MnPtTaTi (space group F-43m) was studied in HSE06 hybrid DFT, where its calculated band gap Eg equals 0.0 eV.